| Crystal | Symmetry | Theory | Remark | Mixing energy relative to H3OI and H3OCl in the R3m structure [meV per atom] |
|---|---|---|---|---|
| Cl1 H6 I1 O2 | R3m | TM | doubtful: it includes the strain energy of another functional's geometry | 6.254 |